AlCNbTi [P63mc] by PBE => energy of formation -0.69 eV/atom